1. isolated Mo_ad on Ir(111) (biaxial tension, ε = 3%): r²SCAN+rVV10 (remark: the program warned about an electronic state) hcp-site energy referenced to the fcc site -0.213 eV